HfNb3Co8 (space group R3m) / r²SCAN / Bader partial charge averaged over Hf sites: 1.49 e / Bader partial charge averaged over Nb sites: 0.88 e / Bader partial charge averaged over Co sites: -0.52 e
Cs3AcPu2Te6 (space group C2/m) / r2SCAN+rVV10 / Bader partial charge averaged over Cs sites: 0.76 e / Bader partial charge averaged over Ac sites: 1.91 e / Bader partial charge averaged over Pu sites: 1.64 e / Bader partial charge averaged over Te sites: -1.25 e
PdBaS2 (space group Cmcm) / r2SCAN+rVV10 / Bader partial charge averaged over Ba sites: 1.51 e / Bader partial charge averaged over Pd sites: 0.28 e / Bader partial charge averaged over S sites: -0.90 e
Zn5AuPd6 (space group Immm) / r²SCAN / Bader partial charge averaged over Pd sites: -0.36 e / Bader partial charge averaged over Au sites: -0.37 e / Bader partial charge averaged over Zn sites: 0.51 e
PtRh6Ni2 (space group C2/m) / r²SCAN / Bader partial charge averaged over Ni sites: 0.29 e / Bader partial charge averaged over Rh sites: -0.04 e / Bader partial charge averaged over Pt sites: -0.36 e
Ga2Ir2MgSr (space group P-3m1) / r²SCAN / Bader partial charge averaged over Sr sites: 1.42 e / Bader partial charge averaged over Mg sites: 1.61 e / Bader partial charge averaged over Ir sites: -1.67 e / Bader partial charge averaged over Ga sites: 0.16 e
TiLiNaS3 (space group P21/m) / r²SCAN / Bader partial charge averaged over Na sites: 0.85 e / Bader partial charge averaged over Li sites: 0.90 e / Bader partial charge averaged over Ti sites: 1.88 e / Bader partial charge averaged over S sites: -1.21 e
RuBiY2O8 (space group Cmmm) / r²SCAN / Bader partial charge averaged over Y sites: 2.26 e / Bader partial charge averaged over Bi sites: 2.45 e / Bader partial charge averaged over Ru sites: 2.16 e / Bader partial charge averaged over O sites: -1.14 e
GaNiLu (space group Pnma) / r²SCAN / Bader partial charge averaged over Lu sites: 1.57 e / Bader partial charge averaged over Ni sites: -1.03 e / Bader partial charge averaged over Ga sites: -0.54 e
Co2LiO4 (space group C2/c) / r2SCAN+U / Bader partial charge averaged over Li sites: 0.90 e / Bader partial charge averaged over Co sites: 1.59 e / Bader partial charge averaged over O sites: -1.02 e
Pd2Ni2Co3 (space group C2/m) / r²SCAN / Bader partial charge averaged over Co sites: 0.19 e / Bader partial charge averaged over Ni sites: 0.03 e / Bader partial charge averaged over Pd sites: -0.32 e
MgY2S4 (space group Cmc21) / r²SCAN / Bader partial charge averaged over Y sites: 2.04 e / Bader partial charge averaged over Mg sites: 1.71 e / Bader partial charge averaged over S sites: -1.45 e
potassium tetrafluoromanganate(III) (KMnF4) (space group P21/c) / r2SCAN+U / Bader partial charge averaged over K sites: 0.91 e / Bader partial charge averaged over Mn sites: 2.04 e / Bader partial charge averaged over F sites: -0.74 e
MoWTe3Se (space group P3m1) / r2SCAN+rVV10 / Bader partial charge averaged over W sites: 0.71 e / Bader partial charge averaged over Mo sites: 0.88 e / Bader partial charge averaged over Te sites: -0.34 e / Bader partial charge averaged over Se sites: -0.57 e
Ti4ZrN (space group C2/c) / r²SCAN / Bader partial charge averaged over Zr sites: -0.36 e / Bader partial charge averaged over Ti sites: 0.59 e / Bader partial charge averaged over N sites: -2.02 e
C6H16N2O7P2Zn (space group P-1) / r2SCAN+rVV10 / Bader partial charge averaged over N sites: -1.10 e / Bader partial charge averaged over H sites: 0.22 e / Bader partial charge averaged over Zn sites: 1.40 e / Bader partial charge averaged over C sites: 0.05 e / Bader partial charge averaged over P sites: 3.69 e / Bader partial charge averaged over O sites: -1.49 e
PtZr3O (space group Cmcm) / r²SCAN / Bader partial charge averaged over Zr sites: 1.35 e / Bader partial charge averaged over Pt sites: -2.54 e / Bader partial charge averaged over O sites: -1.52 e
CrGa2La3O9 (space group P-3m1) / r2SCAN+U / Bader partial charge averaged over La sites: 2.17 e / Bader partial charge averaged over Ga sites: 2.03 e / Bader partial charge averaged over Cr sites: 1.86 e / Bader partial charge averaged over O sites: -1.38 e
CuRh2Ni5 (space group I4/mmm) / r²SCAN / Bader partial charge averaged over Ni sites: 0.06 e / Bader partial charge averaged over Rh sites: -0.17 e / Bader partial charge averaged over Cu sites: 0.02 e
Ca2GaSn4 (space group I4/mmm) / r²SCAN / Bader partial charge averaged over Ca sites: 1.34 e / Bader partial charge averaged over Ga sites: -0.45 e / Bader partial charge averaged over Sn sites: -0.56 e
Ga2ZnLa5 (space group I4/mcm) / r²SCAN / Bader partial charge averaged over La sites: 0.93 e / Bader partial charge averaged over Zn sites: -1.70 e / Bader partial charge averaged over Ga sites: -1.47 e
AmCl5 (space group P-1) / r2SCAN+rVV10 / Bader partial charge averaged over Am sites: 2.03 e / Bader partial charge averaged over Cl sites: -0.41 e
Zr2Ni17 (space group R-3m) / r²SCAN / Bader partial charge averaged over Zr sites: 1.81 e / Bader partial charge averaged over Ni sites: -0.21 e
Ag3Mg2La3 (space group P63/mcm) / r²SCAN / Bader partial charge averaged over La sites: 1.04 e / Bader partial charge averaged over Mg sites: 1.23 e / Bader partial charge averaged over Ag sites: -1.84 e